First-principles data

orthorhombic Ni4Pd3Cu3La2 (Cmmm, no. 65); HSE; computed band gap Eg 0.00 eV
Hf3Zn3N (Fd-3m), Co substituting for Zn (12-fold site), 1 in 12; HSE; energy of substitution 0.47 eV
monoclinic GaAlPt2Ag2 (Pm, no. 6); MS-B86bl; electronic density of states near the Fermi level (within about 0.4 eV) 0.248 states/eV per atom
monoclinic AgPd6Mn2 (C2/m, no. 12); GGA-PBEsol (remark: not the ground state); heat of formation -0.12 eV atom⁻¹
Zr4ZnGa (P4/mcc), (101) surface, 8.2 Å film; HSE; electronic density of states near the Fermi level (within about 0.2 eV) 0.820 states/eV per atom
orthorhombic CuBa2O3 (Immm, no. 71), Be_{Cu}, sublattice concentration 1/5; r²SCAN (remark: doubtful: a missing or small moment may come from starting with too little spin, or none); energy of substitution -2.93 eV
orthorhombic potassium tritelluride (Pnma, no. 62), S_{Te} (6-fold site), sublattice concentration 1/24; r²SCAN+D3(BJ); computed largest Eg near the Fermi energy 0.641 eV; computed energy gap between occupied and unoccupied states 0.641 eV
orthorhombic Ge2SeTe (Pmc2_1, no. 26), sheet, layer count 3; HSE (remark: doubtful: the cells may differ in a second way, such as a distortion that only some of them made, so their differences needn't come from the stated change); E_vac − E_VBM 4.44 eV